{"formula": "Mn-doped layered hexagonal ZnO (8.33% of cation sites, layers held flat)", "case": "zero stress, one Zn₄₄Mn₄O₄₈ special quasirandom structure (SQS)", "xc": "DFT-PBEsol", "remark": "not checked against measurements; a structure has almost no gap, so the k-mesh may be too coarse", "energy above the wurtzite phase [meV per formula unit]": 113.1}
{"formula": "RuCp2 adsorbed on fluorinated rutile GeO2(110), with 5.6 terminal F and 5.6 bridging F per nm²", "case": "coverage 0.93 per nm², intact", "xc": "r2SCAN+rVV10", "remark": "not checked against measurements; the gap nearly closes, so it's sensitive to the cell and method; depends on the slab's thickness", "adsorption energy, negative when adsorption is favourable [eV]": -0.93}
{"formula": "a layer of atomic N on the Si-terminated NiSi2(111) surface", "case": "5.9 N atoms/nm²", "xc": "r2SCAN+rVV10 on rescaled rev-vdW-DF2 geometries", "remark": "the same calculation in rev-vdW-DF2 missed its lab check on pure metals; the layer reconstructs the surface, and other reconstructions may be lower", "average binding energy per N with μ_N = E(NH₃, g) − (3/2) E(H₂, g), negative if exothermic [eV]": 1.09}
{"formula": "chlorinated (0001) face of α-phase Al₂O₃ with surface densities of 5.1 nm⁻² for terminal Cl and 5.1 nm⁻² for μ-OH", "case": "etch step *AlCl + HF(g) → *AlCl-F + H (on 1 O) (HF splitting its H-F bond), 1.37 nm² surface cell", "xc": "r2SCAN+rVV10", "remark": "the saddle may be that of another motion", "Al-F distance at the transition state (a bond that the reaction forms) [Å]": 2.10, "fluorine–hydrogen separation in the transition state for the bond that breaks [Å]": 0.95, "ν_imag(TS) (lower bound) [cm-1]": 311}
{"formula": "alpha-gallium mononitride", "case": "Moᵢ center, at the lowest point of the migration energy curve", "xc": "DFT-HSE06", "remark": "a rival form or path lies close; the supercell may bias an open shell's anisotropy; not checked against measurements", "lowest of the three principal elastic dipole components, charge +2, Fermi level pinned to the VBM (positive = lattice dilation) [eV]": 16.1, "intermediate principal component of the defect elastic dipole in charge state +2, Fermi energy at the valence-band maximum, positive for a defect that expands the host [eV]": 21.8, "largest eigenvalue of the defect force-dipole tensor at charge +2, with the Fermi level at the valence band edge (positive when the defect expands the lattice) [eV]": 28.2}
{"formula": "GeH₂Cl₂ + AlH₃ → GeH₃Cl + AlH₂Cl (gas-phase ligand exchange)", "xc": "CCSD(T)//ωB97X-D3(BJ)", "remark": "not checked against measurements", "298 K reaction enthalpy [kJ/mol]": -96.5}
{"formula": "cyclo[C(CHCH3)CHCHCHCH] adsorbed on Ru/Si-terminated CsCl-type RuSi(110) precovered with 12.3 Si per nm²", "case": "surface cell area 0.97 nm²", "xc": "optB88-vdW//rev-vdW-DF2", "remark": "the same calculation in rev-vdW-DF2 missed its lab check on clean surfaces", "surface binding energy of the adsorbate, Eb (negative if bound) [eV]": -1.60}
{"formula": "Bi at the Σ13 (320)[001] STGB in fcc Cu", "case": "area per solute atom of 0.69 nm²", "xc": "DFT-PBEsol", "remark": "only its sign in r2SCAN was checked against measurements", "Rice-Wang change in work of separation per solute atom, solute left in its as-cleaved position (negative if embrittling) [eV]": -1.41}
{"formula": "monoclinic HfO₂(-111) hydroxylated to 2.3 bridged and 2.3 terminal OH groups/nm²", "case": "O atom (in C3NiO3; bonded to C; one of 3 alike) of the adsorbed product of the step Ni(CO)4 → Ni(CO)3* + CO, adsorbed at a surface density of 0.76 × 10¹⁴ per cm²", "xc": "r2SCAN on r2SCAN+rVV10 geometries", "remark": "the product may have lower forms; less sure, as electrons probably drifted into a level that the hole pulls down", "atoms-in-molecules (AIM) charge on O with the core vacancy present and its charge counted [e]": -0.67, "adsorbate's uptake of Bader electrons in response to core ionisation (overstates the charge transfer)": 0.21}
{"formula": "Si(100)-(2×1) with coadsorbed NH₂ and H (one pair per dimer, all NH₂ along one edge of the dimer row)", "case": "band of the Si-N stretch of NH2 bonded to Si (4 modes per cell), cell area 1.2 nm²", "xc": "r2SCAN+rVV10", "harmonic frequency ω of the band's lowest-frequency mode [cm-1]": 794, "harmonic frequency ω of the band's highest-frequency mode [cm-1]": 816}
{"formula": "germanium interstitial in amorphous Ti₃₅Al₁₅N₅₀", "case": "starting positions at the largest voids, after relaxation, mean over sites", "xc": "DFT-r2SCAN", "remark": "a learned potential made the glass", "Bader effective charge of Ge at the easiest hop's saddle, positive for electron loss [e]": -0.62, "atoms-in-molecules (AIM) volume of Ge at the saddle of the easiest diffusion jump [Å³]": 21.6, "magnetic moment of Ge at the saddle point of the jump with the lowest migration barrier [Bohr magnetons]": 0, "nearest-neighbour distance of Ge at the saddle point of the lowest-barrier hop [Å]": 2.13}
{"formula": "reaction Ru(Me-amd)2(CO)2* → Ru(Me-amd)(CO)2* + Me-amd* on Ru(10-15) precovered with 10.6 B per nm²", "case": "1.69 nm² cell, Me-amd: N,N'-dimethylacetamidinate", "xc": "optB88-vdW//rev-vdW-DF2", "remark": "the same calculation in rev-vdW-DF2 missed its lab check on clean surfaces' barriers; the surface itself rearranges; the search may have missed a lower arrangement of the layer; only an estimate, as no saddle converged", "ETS relative to the gas-phase reactant [eV]": -3.14}
{"formula": "gas-phase dissociation SePh2 → SePh + Ph", "xc": "r2SCAN-D4//ωB97X-D3(BJ)", "remark": "not checked against measurements", "bond dissociation energy (BDE) at 0 K [eV]": 2.85}
{"formula": "ditantalum carbide", "sg": "P-3m1, trigonal", "case": "Ga_Ta center", "xc": "DFT-r2SCAN", "partial charge on gallium from Bader analysis [e]": 0.10, "local magnetic moment on Ga [Bohr magnetons]": 0, "trace of the relaxation volume tensor [Å³]": -1.1, "minimum Ga-C distance [Å]": 2.45, "minimum Ga-Ta distance [Å]": 2.79}
{"formula": "rhombohedral perovskite lanthanum aluminium oxide", "case": "Fe_Al center, most stable geometry for each charge state", "xc": "DD-r2SCAN", "remark": "rough, as the host's stress is far from linear; the supercell may bias an open shell's anisotropy; not checked against measurements", "lowest eigenvalue of the elastic dipole tensor in charge state 0 (positive for lattice expansion) [eV]": 7.7, "second-largest principal component of the elastic dipole tensor for charge state 0 (positive if the defect expands the lattice) [eV]": 9.2, "P1 in the 0 charge state (elastic dipole principal values ordered P1 ≥ P2 ≥ P3, positive for dilatation of the crystal) [eV]": 9.2}
{"formula": "monoclinic zirconium(IV) oxide", "case": "nearest-neighbor N_O–Hf_Zr pair, charge 0, spin 1/2, on the O site with 3 Zr at a mean 2.09 Å, about C1 symmetry, nucleus: N with 1 Hf at 2.11 Å and 2 Zr at 2.12 to 2.20 Å, part of the defect and with the most spin", "xc": "DFT-HSE06", "remark": "this charge is never the stable one", "integrated p spin density inside the atomic PAW sphere [electrons]": 0.511}